## polar orthorhombic (Pca21) ZrO2 with Al on 6.25% of the cation sites and compensating vacancies on 1.56% of the O sites, (111) film, +1% biaxial strain, Zr30Al2O63 SQS cell, homogeneous polarization switching with polar and spacer layers interchanged
HSE06 on r2SCAN+rVV10 geometries results
remark: not checked against measurements
polarisation switching barrier: 25.1 meV per formula unit

## wurtzite Al0.67Sc0.33N with 8.33% La on the cation sublattice, (0001) film, -1% biaxial strain, one Al28Sc16La4N48 SQS, lowest-barrier unconstrained switching path found, 48 f.u.
r2SCAN+rVV10 results
remark: not checked against measurements
polarisation switching barrier: 61.5 meV per formula unit

## wurtzite GaN with 8.33% Sb on the cation sublattice, fully relaxed, one Ga44Sb4N48 SQS, lowest unconstrained polarization switching pathway found for 48 f.u.
HSE06 on r2SCAN+rVV10 geometries results
remark: not checked against measurements; the saddle is unconfirmed; may be too low
polarisation switching barrier: 96.7 meV per formula unit

## polar orthorhombic (Pca21) Hf0.5Zr0.5O2 with W on 12.5% of the cation sites and compensating vacancies on 6.25% of the cation sites, stress-free, one quasi-random Zr14Hf12W4O64 cell, uniform polarization reversal through the tetragonal structure
DFT-PBEsol results
remark: not checked against measurements; the polar phase is strongly distorted; the tetragonal structure is distorted
polarisation switching barrier: 62.1 meV per formula unit
energy difference between the reversed and initial states at fixed dopant positions: 22.0 meV per formula unit
ferroelectric polarization P_s along c, half of the total reversal 2P_s: 38.4 μC/cm²

## wurtzite-structure GaN containing 16.7 at.% zinc and 16.7 at.% hafnium relative to total cations, σ = 0, Ga32Zn8Hf8N48 SQS (one configuration), homogeneous P reversal, wurtzite → h-BN-like → inverted wurtzite
DFT-PBEsol results
remark: not checked against measurements
polarisation switching barrier: 265.5 meV per formula unit
energy difference between the reversed and initial states at fixed dopant positions: -3.9 meV per formula unit
ferroelectric polarization P_s along c, half of the total reversal 2P_s: 123.2 μC/cm²

## polar orthorhombic (Pca21) ZrO2 with Sr on 6.25% of the cation sites and compensating vacancies on 3.12% of the O sites, with the dopants filling adjacent cation planes in turn, normal to the polar phase's b axis, zero stress, Zr30Sr2O62 supercell, lowest-energy unconstrained polarization switching path found for 32 formula units
DFT (LDA) results
remark: not checked against measurements
polarisation switching barrier: 49.6 meV per formula unit

## polar orthorhombic (Pca21) HfO2 with Mg on 3.12% of the cation sites and compensating vacancies on 1.56% of the O sites, (111) film, +1% biaxial strain, Hf31MgO63 SQS cell, homogeneous polarization switching via the tetragonal phase
DFT-r2SCAN results
remark: not checked against measurements; the tetragonal structure is distorted
polarisation switching barrier: 61.5 meV per formula unit
energy difference between the reversed and initial states at fixed dopant positions: 8.3 meV per formula unit
ferroelectric polarization P_s along c, half of the total reversal 2P_s: 45.9 μC/cm²

## polar orthorhombic (Pca21) ZrO2 with Sc on 6.25% of the cation sites and compensating vacancies on 1.56% of the O sites, (111) film, +1% biaxial strain, one Zr30Sc2O63 SQS, lowest-barrier unconstrained switching path found, 32 f.u.
DFT (LDA) results
remark: not checked against measurements
polarisation switching barrier: 22.5 meV per formula unit